DFT results

## MgPbO$_3$ (No. 62), 5 GPa
PET-OMAD-S+D3(BJ) (machine-learned potential) results
enthalpy relative to the R3c phase: 106.1 meV atom⁻¹